PBEsol run on Ba₃Sc₂S₆ (I4/mmm) finished: mean electron effective mass = 0.96 electron masses
PBEsol+D3 run on MgGaAlSe₃Te (P1) finished: mean electron effective mass = 0.20 electron masses
r2SCAN run on ZnHgSn₂P₃Sb (P1) (remark: doubtful: the gap is so narrow that the bands may be inverted) finished: mean electron effective mass = 0.03 electron masses
TM run on LuScO₄ (Cm) (remark: doubtful) finished: mean electron effective mass = 1.62 electron masses
r2SCAN run on AlPTeSe3 (P1) finished: mean electron effective mass = 0.62 electron masses
HSE06 run on ZrSn₂S₅Se (Cm) finished: mean electron effective mass = 0.79 electron masses
r2SCAN run on MgLaCuP₂ (P3m1) finished: mean electron effective mass = 0.53 electron masses
PBEsol run on Ag₂AsGaO₄ (P-3m1) finished: mean electron effective mass = 0.49 electron masses
r2SCAN+rVV10 run on NiMoF₆ (R-3) (remark: doubtful) finished: mean electron effective mass = 7.64 electron masses
PBEsol run on BaSrCa₂Sn₂ (Pmn2₁) (remark: doubtful: the gap is so narrow that the bands may be inverted) finished: mean electron effective mass = 0.16 electron masses
r2SCAN+D3(BJ) run on MoSeTe (Pm) (remark: doubtful) finished: mean electron effective mass = 0.67 electron masses
LDA run on SnBi₄S₇ (P-3m1) finished: mean electron effective mass = 0.22 electron masses
PBEsol+D3 run on AlInGa4P2As4 (C222) finished: mean electron effective mass = 0.07 electron masses
PBEsol run on BaCaLi2P2 (P-3m1) finished: mean electron effective mass = 0.45 electron masses
PBEsol run on YAgS₂ (P2/m) finished: mean electron effective mass = 0.57 electron masses
r2SCAN+D3(BJ) run on MgAcSiBr (R-3m) finished: mean electron effective mass = 0.53 electron masses
vdW-DF3-opt1 run on LaIrH6 (R-3m) finished: mean electron effective mass = 0.57 electron masses
HSE06 run on RaAuSeF (P4/nmm) finished: mean electron effective mass = 0.23 electron masses
MS0 run on KAuBr₂ (P6₃/mmc) finished: mean electron effective mass = 0.61 electron masses
mTASK run on Na₂YBiTe₄ (P2/m) (remark: doubtful) finished: mean electron effective mass = 0.30 electron masses
r2SCAN+rVV10 run on InGaBP₃ (Cm) (remark: doubtful) finished: mean electron effective mass = 0.36 electron masses
v2-sregTM run on Ga5As4Sb (Imm2) finished: mean electron effective mass = 0.04 electron masses
r2SCAN+rVV10 run on CsKScInCl6 (R3) (remark: doubtful) finished: mean electron effective mass = 1.73 electron masses
r2SCAN run on Li2CaCl2Br2 (Cmmm) finished: mean electron effective mass = 0.77 electron masses